Simulation summary

DFT-PBEsol predicts that La2Cu2Cd [Immm, no. 71] has an average volume per atom of 22.6 Å³ per atom. DFT-r2SCAN predicts that MnNi6Sn [P4/mmm, no. 123] has an average volume per atom of 11.9 Å³ per atom. DFT-r2SCAN gives Mn3NbZn8 [P3m1, no. 156] an average volume per atom of 14.6 Å³ per atom. r²SCAN+D3(BJ) gives Hf3TaS2Te5Se [Pm, no. 6] (under biaxial strain of +3% in the (010) plane) an average volume per atom of 28.7 Å³ per atom. PET-OMat-S (machine-learned potential) predicts that Ge6Se5Te [C2/m] (at 1 GPa) has an average volume per atom of 23.5 Å³ per atom. MACE-MPA-0 (machine-learned potential) predicts that Fe2Pt3Ni2 [R3m, no. 160] has an average volume per atom of 13.6 Å³ per atom. DFT-HSE06 predicts that Ti3MoC4 [R-3m, no. 166] has an average volume per atom of 10.0 Å³ per atom. DFT-PBEsol gives CsKH2Br4 [I422, no. 97] an average volume per atom of 30.9 Å³ per atom.